Simulation summary

r2SCAN with semicore states predicts that an In atom (bonded to 6 O at 2.11 to 2.52 Å) in amorphous In-Ga oxide (In:Ga = 2:1) (defect-free, quenched sample 6) (remark: such values missed their lab check, which had only other elements; a learned potential made the glass) has a ¹¹⁵In C_Q of 211 MHz.

LAK on r2SCAN geometries gives an In atom (bonded to 5 O at 2.05 to 2.24 Å) in amorphous 10:1:1 indium-gallium-zinc oxide (defect-free, quenched sample 7) (remark: such values missed their lab check, which had only other elements; a learned potential made the glass) a ¹¹⁵In C_Q of -139 MHz.

r²SCAN gives an In atom (bonded to 5 O; to 6 O without the defect; 3.04 Å from the defect) at interstitial H (charge +1; as a hydroxyl; nearest metals Zn at 2.4 Å, In at 2.6 Å, In at 2.7 Å, In at 2.8 Å and Zn at 2.8 Å) in amorphous In-Zn oxide (In:Zn = 5:1) (remark: such values missed their lab check, which had only other elements; a learned potential made the glass) a ¹¹⁵In C_Q of 250 MHz and an asymmetry parameter η of the electric field gradient tensor of 0.50.

r²SCAN gives an In atom (bonded to 6 O; 3.85 Å from the defect) at an O vacancy holding one H (charge +1; as H on metal; the missing O was bonded to 4 In; nearest metals In at 2.2 Å, In at 2.3 Å, In at 2.3 Å, In at 2.6 Å and In at 3.9 Å) in a-In₂O₃ (remark: such values missed their lab check, which had only other elements; a learned potential made the glass) a ¹¹⁵In C_Q of 178 MHz and an asymmetry parameter η of the electric field gradient tensor of 0.31.

r²SCAN gives an In atom (neighbours O at 2.13, 2.16, 2.18 and 2.19 Å; H at 1.78 Å; nearest metal Zn at 3.13 Å; 1.78 Å from the defect) at interstitial H (charge -1; as H on metal; nearest metals In at 1.8 Å, Zn at 2.5 Å, Ga at 2.9 Å, In at 3.1 Å and Ga at 3.1 Å) in amorphous InGaZnO₄ quenched at 3 K/ps (remark: such values missed their lab check, which had only other elements; a learned potential made the glass; usually not the lowest form at this charge; includes a lasting rearrangement of the glass; the sign means little, as η is near 1) a ¹¹⁵In C_Q of 389 MHz and an asymmetry parameter η of the electric field gradient tensor of 0.93.

r²SCAN gives an In atom (bonded to 6 O; to 5 O without the defect; 3.76 Å from the defect) at interstitial H (charge -1; as H on metal; nearest metals Ga at 1.6 Å, In at 2.4 Å, In at 3.1 Å, In at 3.3 Å and Ga at 3.6 Å) in amorphous In-Ga-O with In:Ga = 3:1 (remark: such values missed their lab check, which had only other elements; a learned potential made the glass; usually not the lowest form at this charge; includes a lasting rearrangement of the glass) a ¹¹⁵In C_Q of 227 MHz and an asymmetry parameter η of the electric field gradient tensor of 0.75.

HSE06 on r2SCAN geometries gives an In atom (bonded to 4 O; 2.88 Å from the defect) at interstitial H (charge -1; as H on metal; nearest metals Ga at 1.5 Å, Ga at 2.5 Å, Ga at 2.7 Å, In at 2.9 Å and In at 3.2 Å) in amorphous 2:3:1 indium-gallium-zinc oxide (remark: such values missed their lab check, which had only other elements; a learned potential made the glass; usually not the lowest form at this charge) a ¹¹⁵In C_Q of 298 MHz.

HSE06 on r2SCAN geometries predicts that an In atom (bonded to 5 O; 3.81 Å from the defect) at an O vacancy (charge 0; the missing O was bonded to 3 In and 1 Zn; nearest metals In at 1.7 Å, In at 2.2 Å, Zn at 2.3 Å, In at 2.7 Å and Zn at 3.4 Å) in amorphous In-Zn-O with In:Zn = 2:1 (remark: such values missed their lab check, which had only other elements; a learned potential made the glass; it may ionize in a larger cell) has a ¹¹⁵In C_Q of -145 MHz.

LAK on r2SCAN geometries gives an In atom (bonded to 5 O; 3.93 Å from the defect) at an O vacancy with one H 4.3 Å away (charge -1; as H on metal; the missing O was bonded to 1 In and 2 Ga; the metals nearest to the vacant site are Ga at 1.6 Å, Ga at 1.7 Å, In at 1.8 Å, Ga at 2.7 Å and Ga at 4.2 Å) in amorphous In-Ga-O with In:Ga = 1:1 (remark: such values missed their lab check, which had only other elements; a learned potential made the glass; metals trap two of the electrons, and in HSE06 such forms are almost never as stable as charge +1; the sign means little, as η is near 1) a ¹¹⁵In C_Q of 188 MHz.

r²SCAN gives an In atom (with a share of the trapped electrons; neighbours O at 2.17, 2.18, 2.23, 2.25 and 2.27 Å; nearest metal Ga at 2.70 Å; 4.92 Å from the defect) at an O vacancy holding one H (charge -1; as H on metal; the missing O was bonded to 1 In and 2 Ga; nearest metals Ga at 1.8 Å, In at 2.4 Å, Ga at 2.8 Å, In at 3.4 Å and Ga at 3.5 Å) in amorphous In-Ga-Zn oxide (In:Ga:Zn = 3:2:1) (remark: such values missed their lab check, which had only other elements; a learned potential made the glass; it may ionize in a larger cell; metals trap two of the electrons, and in HSE06 such forms are almost never as stable as charge +1) a ¹¹⁵In C_Q of 129 MHz and an asymmetry parameter η of the electric field gradient tensor of 0.77.

HSE06 on r2SCAN geometries predicts that an In atom (bonded to 5 O; 2.71 Å from the defect) at an O vacancy (charge +2; the missing O was bonded to 1 In and 3 Zn; nearest metals Zn at 1.7 Å, Zn at 1.9 Å, Zn at 2.5 Å, In at 2.7 Å and Zn at 3.3 Å) in amorphous In-Zn-O with In:Zn = 1:5 (remark: such values missed their lab check, which had only other elements; a learned potential made the glass; includes a lasting rearrangement of the glass) has a ¹¹⁵In C_Q of -258 MHz.

LAK on r2SCAN geometries gives an In atom (neighbours O at 2.05, 2.06, 2.10, 2.18 and 2.27 Å; nearest metal Ga at 3.25 Å; 2.58 Å from the defect) at interstitial H (charge +1; as a hydroxyl; nearest metals Ga at 2.4 Å, In at 2.6 Å, Ga at 3.1 Å, Ga at 3.2 Å and In at 3.2 Å) in amorphous In-Ga oxide (In:Ga = 1:2) (remark: such values missed their lab check, which had only other elements; a learned potential made the glass; includes a lasting rearrangement of the glass) a ¹¹⁵In C_Q of 215 MHz and an asymmetry parameter η of the electric field gradient tensor of 0.42.